Simulation summary

[DFT-LDA] CaCoNiSi₂ (I4̄m2): volume = 14 Å³ per atom